First-principles data

With SOGGA, we obtain for TaNiP in Pnma a density of electronic states g(E) within roughly 0.4 eV on either side of the Fermi level of 0.341 states/eV per atom.